Computed values

compound; system; method; remark; mean reaction energy between zero coverage and this coverage [eV]
partially F-substituted Si(111):Cl (one Cl per top Si atom, 0.9 Cl nm⁻² exchanged for F); reaction Cl(surface) + HF(g) → F(surface) + HCl(g), 1.15 nm² cell; HSE06//r²SCAN+rVV10; r2SCAN+rVV10 missed its lab check on metals; -0.24
Al(100) surface carrying 6.3 adsorbed fluorine atoms per nm², with no termination before adsorption; reaction HF(g) → F(surface) + 1/2 H2(g), 1.27 nm² cell; rev-vdW-DF2//r²SCAN+rVV10; "r2SCAN+rVV10 missed its lab check; a rebuilt layer, which a real surface needn't reach"; -1.81
Cu(111) surface carrying 18.2 adsorbed sulfur atoms per nm², with no termination before adsorption; reaction H2S(g) → S(surface) + H2(g), 0.66 nm² cell; RPBE//r²SCAN+rVV10; "r2SCAN+rVV10 missed its lab check; a rebuilt layer, which a real surface needn't reach"; -0.17